First-principles data

[r²SCAN+U] Al3Cu5F24 in P2/m (remark: the magnetic order is undecided): maximum magnetic moment on an individual atom = 1.24 μ_B, magnetic polarization J = 0.05 T, FM stabilisation energy against the most favourable competing order = -49 meV per magnetic atom
[r2SCAN] IrIn2O5 in P2_1/c (remark: the magnetic order is undecided): maximum magnetic moment on an individual atom = 0.45 μ_B, magnetic polarization J = 0.13 T, absolute value of the spin polarization at EF = 99 %, FM stabilisation energy against the most favourable competing order = 0.0 meV per magnetic atom